Task: estimate the r²SCAN+rVV10 result for Te2Br in Pnma.
Answer: elastic constant (C44) 23.5 GPa, elastic constant (C55) 7.3 GPa and elastic constant (C66) 9.0 GPa

Q: What does r2SCAN meta-GGA give for Pd$_{3}$FeSc$_{4}$ in P4/mmm, #123?
A: The elastic constant (C11) is 134 GPa, the elastic constant (C12) is 99.8 GPa, the elastic constant (C13) is 76.2 GPa, the elastic constant (C33) is 129 GPa, the elastic constant (C44) is 32.3 GPa and the elastic constant (C66) is 44.9 GPa.

Task: estimate the r2SCAN meta-GGA result for Ga$_{3}$La$_{2}$Si in P$\bar{6}$m2, #187.
Answer: elastic constant (C11) 168 GPa, elastic constant (C12) 43.4 GPa, elastic constant (C13) 41.6 GPa, elastic constant (C33) 120 GPa and elastic constant (C44) 63.4 GPa

Task: estimate the r2SCAN meta-GGA result for ZnAgZr$_{2}$ in P4/mmm, #123.
Answer: elastic constant (C11) 123 GPa, elastic constant (C12) 93.8 GPa, elastic constant (C13) 104 GPa, elastic constant (C33) 136 GPa, elastic constant (C44) 58.3 GPa and elastic constant (C66) 46.7 GPa

Task: estimate the r2SCAN meta-GGA result for In$_{4}$AgPd$_{2}$Rh in R$\bar{3}$m, #166.
Answer: elastic constant (C11) 172 GPa, elastic constant (C12) 104 GPa, elastic constant (C13) 88.4 GPa, elastic constant (C33) 199 GPa, elastic constant (C44) 18.7 GPa and elastic constant (C14) -13.7 GPa

Task: estimate the r²SCAN+rVV10 result for C$_{10}$H$_{18}$Cu$_{2}$N$_{4}$O$_{10}$ in P$\bar{1}$, #2.
Answer: elastic constant (C44) 13.3 GPa, elastic constant (C55) 22.8 GPa, elastic constant (C66) 7.4 GPa, elastic constant (C14) -1.9 GPa, elastic constant (C15) 10.9 GPa and elastic constant (C16) -6.7 GPa

Task: estimate the r²SCAN+U+rVV10 result for Mo2O5 in Pmmn.
Answer: elastic constant (C11) 281 GPa, elastic constant (C12) 97.7 GPa, elastic constant (C13) 65.0 GPa, elastic constant (C22) 270 GPa, elastic constant (C23) 90.6 GPa and elastic constant (C33) 137 GPa

Q: What does r²SCAN+U give for Ti$_{3}$K$_{5}$F$_{14}$ in P4/mnc, #128?
A: The elastic constant (C11) is 63.2 GPa, the elastic constant (C12) is 2.1 GPa, the elastic constant (C13) is 24.9 GPa, the elastic constant (C33) is 59.0 GPa, the elastic constant (C44) is 16.1 GPa and the elastic constant (C66) is 14.4 GPa.

Task: estimate the r2SCAN meta-GGA result for Al$_{5}$Rh in I4/mcm, #140.
Answer: elastic constant (C11) 178 GPa, elastic constant (C12) 53.6 GPa, elastic constant (C13) 75.2 GPa, elastic constant (C33) 260 GPa, elastic constant (C44) 32.2 GPa and elastic constant (C66) 58.1 GPa

Task: estimate the r2SCAN meta-GGA result for PdSrBaO$_{3}$ in C2/m, #12.
Answer: elastic constant (C46) 4.8 GPa

Task: estimate the r2SCAN meta-GGA result for RuLaAsO in P4/nmm, #129.
Answer: elastic constant (C11) 201 GPa, elastic constant (C12) 87.0 GPa, elastic constant (C13) 71.6 GPa, elastic constant (C33) 118 GPa, elastic constant (C44) 40.9 GPa and elastic constant (C66) 88.4 GPa

Q: What does r2SCAN meta-GGA give for Cu4Au5 in I4/mmm?
A: The elastic constant (C11) is 182 GPa, the elastic constant (C12) is 143 GPa, the elastic constant (C13) is 148 GPa, the elastic constant (C33) is 167 GPa, the elastic constant (C44) is 54.0 GPa and the elastic constant (C66) is 28.9 GPa.